Calculations on Sc8O6N [Fm-3m, No. 225] with DFT-r2SCAN yield a total magnetic moment per atom of 0.00 μB/atom.

Calculations on Fe5Co5Al6Si4 [P4/m, No. 83] with DFT-r2SCAN yield a total magnetic moment per atom of 0.01 μB/atom.

Calculations on AlSbO4 [Cmmm, No. 65] with DFT-r2SCAN yield a total magnetic moment per atom of 0.00 μB/atom.

Calculations on ZrNb2ON4 [Cmc2_1, No. 36] with SCAN yield a total magnetic moment per atom of 0.00 μB/atom.

Calculations on Y2ZnO2 [I4/mmm, No. 139] with DFT-r2SCAN yield a total magnetic moment per atom of 0.00 μB/atom.

Calculations on YAlSe [P4/nmm, No. 129] with DFT-r2SCAN yield a total magnetic moment per atom of 0.00 μB/atom.

With r2SCAN+rVV10, we obtain for ScSnS2 [R-3m, No. 166] a total magnetic moment per atom of 0.00 μB/atom.

Calculations on NaBi(CO3)2 [Pmc2_1, No. 26] with rev-vdW-DF2 yield a total magnetic moment per atom of 0.00 μB/atom.

Calculations on Cs2AgSbTe4 [Fddd, No. 70] with r2SCAN+rVV10 yield a total magnetic moment per atom of 0.00 μB/atom.

With DFT-r2SCAN, we obtain for CsAu3S2 [P-3m1, No. 164] a total magnetic moment per atom of 0.00 μB/atom.

With DFT-r2SCAN, we obtain for Na3Mg6Al(PO4)6 [R-3c, No. 167] a total magnetic moment per atom of 0.00 μB/atom.

Calculations on HgV2O6 [Pbcn] with r2SCAN+D4 yield a total magnetic moment per atom of 0.00 μB/atom.

With DFT-HSE06, we obtain for Be5Si2N6 [C222] a total magnetic moment per atom of 0.00 μB/atom.

With DFT-r2SCAN, we obtain for zinc-blende GaN [F-43m] a total magnetic moment per atom of 0.00 μB/atom.

Calculations on La2BiO2 [Cmcm, No. 63] with DFT-r2SCAN yield a total magnetic moment per atom of 0.00 μB/atom.

With r2SCAN+U, we obtain for P2-NaCoO2 [P6_3/mmc, No. 194] a total magnetic moment per atom of 0.00 μB/atom.

With DFT-PBEsol, we obtain for Ca3Ta2Nb4O12 [Pmm2] a total magnetic moment per atom of 0.00 μB/atom.

Calculations on Sb5Te4 [P-3m1, No. 164] with r2SCAN+rVV10 yield a total magnetic moment per atom of 0.00 μB/atom.

Calculations on NaCu3O4 [Pm-3n, No. 223] with DFT-r2SCAN (remark: the magnetic order is undecided) yield a total magnetic moment per atom of 0.00 μB/atom.

Calculations on K2AgAu [Pmma] with r2SCAN+rVV10 yield a total magnetic moment per atom of 0.00 μB/atom.

Calculations on AlSiCN [P3m1, No. 156] with DFT-r2SCAN yield a total magnetic moment per atom of 0.00 μB/atom.

With r2SCAN+U, we obtain for CoMoO3(SeO3)·H2O [P-1, No. 2] a total magnetic moment per atom of 0.00 μB/atom.

Calculations on As2O3 [P2_1, No. 4] with r2SCAN+D4 yield a total magnetic moment per atom of 0.00 μB/atom.

With DFT-r2SCAN, we obtain for Na2GeS3 [Aea2] a total magnetic moment per atom of 0.00 μB/atom.